Simulation summary

RPBE//rev-vdW-DF2 run on deposition of W(s) from WBr5(g) and 5/2 H2O(g), releasing 5/4 O2(g) and 5 HBr(g) (remark: this method missed its lab check, putting depositions too far uphill) finished: ΔE_rxn (electronic) = 6.66 eV, Gibbs free energy change at 200 °C for gaseous reactants and products each at 1 bar = 4.45 eV, Gibbs free energy change at 300 °C for gaseous reactants and products each at 1 bar = 4.10 eV, Gibbs free energy change at 400 °C for gaseous reactants and products each at 1 bar = 3.76 eV
RPBE//rev-vdW-DF2 run on reaction Zr(CH3)2Cp2(g) + 3 SiH2I2(g) → ZrSi2(s) + CpH(g) + SiI4(g) + 7/2 C2H4(g) + 2 HI(g) (remark: this method missed its lab check, putting depositions too far uphill) finished: ΔE_rxn (electronic) = 1.85 eV, Gibbs free energy change at 200 °C for gaseous reactants and products each at 1 bar = -0.31 eV, Gibbs free energy change at 300 °C for gaseous reactants and products each at 1 bar = -0.77 eV, Gibbs free energy change at 400 °C for gaseous reactants and products each at 1 bar = -1.22 eV
RPBE//rev-vdW-DF2 run on the reaction Ti(CH3)Cl3(g) + 2 SiH4(g) → TiSi2(s) + 2 H2(g) + CH4(g) + 3 HCl(g) (remark: this method missed its lab check, putting depositions too far uphill) finished: ΔE_rxn (electronic) = 1.25 eV, Gibbs free energy change at 200 °C for gaseous reactants and products each at 1 bar = -0.22 eV, Gibbs free energy change at 300 °C for gaseous reactants and products each at 1 bar = -0.53 eV, Gibbs free energy change at 400 °C for gaseous reactants and products each at 1 bar = -0.84 eV
r2SCAN+rVV10//rev-vdW-DF2 run on reaction Ru(PhEt)(chd)(g) + 16 H2O(g) → Ru(s) + C6H6(g) + 8 CO2(g) + 22 H2(g), PhEt: ethylbenzene, chd: 1,3-cyclohexadiene (remark: this method missed its lab check, putting depositions too far uphill) finished: ΔE_rxn (electronic) = 9.20 eV, Gibbs free energy change at 200 °C for gaseous reactants and products each at 1 bar = -2.12 eV, Gibbs free energy change at 300 °C for gaseous reactants and products each at 1 bar = -3.65 eV, Gibbs free energy change at 400 °C for gaseous reactants and products each at 1 bar = -5.25 eV
RPBE//rev-vdW-DF2 run on the reaction MoO2(acac)2(g) + 4/3 BH3(g) → Mo(s) + 4/3 BH2OC(CH3)(CHC(CH3)(O))(g) + 10/3 CO(g) + 3 H2(g), acac: acetylacetonate (remark: this method missed its lab check, putting depositions too far uphill) finished: ΔE_rxn (electronic) = 2.99 eV, Gibbs free energy change at 200 °C for gaseous reactants and products each at 1 bar = -1.21 eV, Gibbs free energy change at 300 °C for gaseous reactants and products each at 1 bar = -1.95 eV, Gibbs free energy change at 400 °C for gaseous reactants and products each at 1 bar = -2.69 eV
r2SCAN+rVV10//rev-vdW-DF2 run on reaction MoBr4(g) + Si3H8(g) → MoSi2(s) + SiBr4(g) + 4 H2(g) (remark: this method missed its lab check, putting depositions too far uphill) finished: ΔE_rxn (electronic) = -3.94 eV, Gibbs free energy change at 200 °C for gaseous reactants and products each at 1 bar = -5.15 eV, Gibbs free energy change at 300 °C for gaseous reactants and products each at 1 bar = -5.37 eV, Gibbs free energy change at 400 °C for gaseous reactants and products each at 1 bar = -5.59 eV
rev-vdW-DF2 run on reaction Co(iPr-dad)2(g) + 4 SiH3Cl(g) → CoSi2(s) + 2 CH3CCH(g) + 2 SiCl2(g) + 3 C2H4(g) + 4 HCN(g) + 10 H2(g), iPr-dad: 1,4-diisopropyl-1,4-diazabutadiene (remark: this method missed its lab check, putting depositions too far uphill) finished: ΔE_rxn (electronic) = 14.38 eV, Gibbs free energy change at 200 °C for gaseous reactants and products each at 1 bar = 1.39 eV, Gibbs free energy change at 300 °C for gaseous reactants and products each at 1 bar = -0.91 eV, Gibbs free energy change at 400 °C for gaseous reactants and products each at 1 bar = -3.23 eV
optB88-vdW//rev-vdW-DF2 run on reaction Ir(C2H4)2(acac)(g) + 9/2 CH3OH(g) → Ir(s) + Hacac(g) + 9/2 HCHO(g) + 4 CH4(g), Hacac: acetylacetone (enol), acac: acetylacetonate (remark: this method missed its lab check, putting depositions too far uphill) finished: ΔE_rxn (electronic) = -0.01 eV, Gibbs free energy change at 200 °C for gaseous reactants and products each at 1 bar = -3.28 eV, Gibbs free energy change at 300 °C for gaseous reactants and products each at 1 bar = -3.83 eV, Gibbs free energy change at 400 °C for gaseous reactants and products each at 1 bar = -4.38 eV
r2SCAN+rVV10//rev-vdW-DF2 run on the reaction Pt(CH3)2(cod)(g) + 10 O2(g) → Pt(s) + 10 CO2(g) + 9 H2(g), cod: 1,5-cyclooctadiene (remark: this method missed its lab check, putting depositions too far uphill) finished: ΔE_rxn (electronic) = -37.47 eV, Gibbs free energy change at 200 °C for gaseous reactants and products each at 1 bar = -43.30 eV, Gibbs free energy change at 300 °C for gaseous reactants and products each at 1 bar = -44.22 eV, Gibbs free energy change at 400 °C for gaseous reactants and products each at 1 bar = -45.18 eV
RPBE//rev-vdW-DF2 run on reaction Ni(Me-amd)2(g) + [Al(CH3)2Cl]2(g) → NiAl(s) + Al(Me-amd)Cl2(g) + CH3NC(CH3)NCH2(g) + 1/2 H2(g) + 4 CH3(g), Me-amd: N,N'-dimethylacetamidinate (remark: this method missed its lab check, putting depositions too far uphill) finished: ΔE_rxn (electronic) = 5.35 eV, Gibbs free energy change at 200 °C for gaseous reactants and products each at 1 bar = 1.70 eV, Gibbs free energy change at 300 °C for gaseous reactants and products each at 1 bar = 1.05 eV, Gibbs free energy change at 400 °C for gaseous reactants and products each at 1 bar = 0.41 eV
RPBE//rev-vdW-DF2 run on reaction RhCp(CO)2(g) + 11/8 O2(g) → Rh(s) + 3/4 CpH(g) + 5/4 CO2(g) + 2 CO(g) + 1/4 H2O(g) (remark: this method missed its lab check, putting depositions too far uphill) finished: ΔE_rxn (electronic) = -4.25 eV, Gibbs free energy change at 200 °C for gaseous reactants and products each at 1 bar = -5.54 eV, Gibbs free energy change at 300 °C for gaseous reactants and products each at 1 bar = -5.79 eV, Gibbs free energy change at 400 °C for gaseous reactants and products each at 1 bar = -6.04 eV
RPBE//rev-vdW-DF2 run on the reaction CuI(g) → Cu(s) + 1/2 I2(g) (remark: this method missed its lab check, putting depositions too far uphill) finished: ΔE_rxn (electronic) = -1.14 eV, Gibbs free energy change at 200 °C for gaseous reactants and products each at 1 bar = -0.67 eV, Gibbs free energy change at 300 °C for gaseous reactants and products each at 1 bar = -0.58 eV, Gibbs free energy change at 400 °C for gaseous reactants and products each at 1 bar = -0.49 eV